Crystal & Space group & Functional & Result & experiment \\
\hline
triclinic Ce3CI5 & P-1 & r2SCAN+U & mean atoms-in-molecules (AIM) basin volume for Ce 23.2 Å³; mean atoms-in-molecules (AIM) basin volume for C 16.0 Å³; mean atoms-in-molecules (AIM) basin volume for I 50.8 Å³ & - \\
monoclinic Ba6SrCa5 & C2/m & r2SCAN & Ba-5d N(E_F) per eV per Ba atom 0.90; Sr-4d N(E_F) per eV per Sr atom 0.62; Ca-3d N(E_F) per eV per Ca atom 0.46 & - \\
tetragonal BaCu6Si2 & P4/mmm & r2SCAN & mean atoms-in-molecules (AIM) basin volume for Ba 26.6 Å³; mean atoms-in-molecules (AIM) basin volume for Cu 13.4 Å³; mean atoms-in-molecules (AIM) basin volume for Si 21.4 Å³ & - \\
monoclinic InAl2SnSe6 & C2/c & r2SCAN+rVV10 & average Bader charge of In 1.27 e; average Bader charge of Al 2.23 e; average Bader charge of Sn 1.17 e; average Bader charge of Se -1.15 e & - \\
triclinic C30H28CuN8O6S2 & P-1 & r2SCAN+rVV10 & m_e* 35.00 mₑ & - \\
orthorhombic mercury(II) telluride & Pnma & r2SCAN+rVV10 & in-plane electron mass 0.12 mₑ; density of states effective mass for electrons 0.33 mₑ; conduction band effective density of states N_c at room temperature 4.7e+18 cm^-3; energy separation between the two lowest conduction bands 0.16 eV; hole effective mass 0.19 mₑ; in-plane hole effective mass 0.13 mₑ & HgTe (zincblende, F-43m): hole mass = 0.4 m_e (300 K) \\
orthorhombic YFeIn4 & Cmcm & r2SCAN & maximum sphere-projected spin moment 2.52 μB & - \\
triclinic Cu2MnZr8(PO4)12 & P-1 & r2SCAN+U & shortest P–O bond length 1.52 Å; shortest Cu–O bond length 1.90 Å; shortest Zr–O bond length 1.99 Å; shortest Mn–O bond length 2.30 Å & - \\
La3PrZr4O14 & R-3m & r2SCAN & lanthanum electric field gradient (V_zz) -16.0 ×10²¹ V/m²; asymmetry parameter of the electric field gradient at La 0.02; La quadrupolar coupling constant C_Q (absolute value) 79.8 MHz; highest NQR transition frequency for La 17.1 MHz & - \\
K4Au6S5 & P-62c & r2SCAN+rVV10 & E above hull 0.0 meV per atom; cohesive energy 3.50 eV/atom; density 6.42 g cm⁻³; formation energy per atom including spin-orbit coupling -0.692 eV/atom & - \\
rhombohedral GaAl7O12 & R-3 & GW (G0W0@r2SCAN) & calculated E_gap 8.84 eV & - \\
Ni2GeO4 & Fd-3m & r2SCAN+U & band gap pressure coefficient 22.6 meV/GPa; calculated volumetric deformation potential of the energy gap -4.69 eV; calculated hydrostatic deformation potential of the lowest direct gap (dE/d ln V) -4.69 eV; logarithmic volume derivative of the magnetic moment 0.04; bulk modulus (K) 208 GPa & bulk modulus = 203 GPa \\